DFT results

In3Al2GaP3As3 (010) (Cm), 6.1 Å thick layer
functional: revPBE
ionization potential: 5.05 eV

indium(I) chloride, nanosheet
functional: GGA-PBEsol
ionization potential: 5.22 eV